DFT results

LDA gives perovskite-type LaScO3 (epitaxial (001) film, -2% in-plane biaxial strain, P21/m symmetry, axes apc ≤ bpc) (remark: the same calculation in PBEsol on the r2SCAN+rVV10 structure missed its lab check) a clamped-ion permittivity ε∞,a of 5.17, an electronic dielectric constant ε∞ along b of 5.03 and an optical-frequency dielectric constant for E ∥ c of 5.18. LDA predicts that rutile-phase TiO2 (film orientation: (001), imposed fraction of misfit to IrO2: 25%, space group: P42/mnm, axes: ideal rutile with a ≤ b) (remark: the same calculation in PBEsol on the r2SCAN+rVV10 structure missed its lab check) has a clamped-ion permittivity ε∞,a of 7.50, an electronic dielectric constant ε∞ along b of 7.50 and an optical-frequency dielectric constant for E ∥ c of 8.83.